DFT results

Compound & Space group & Theory & Remark & Gap slope with pressure [meV/GPa] & Calculated gap slope with log volume [eV] & Calculated least direct gap slope with log volume [eV] & Hydrostatic bulk modulus [GPa] \\
\hline
NaErGeO4 & Pnma & r²SCAN & 4f levels left out & 34.5 & -3.49 & -3.93 & 101 \\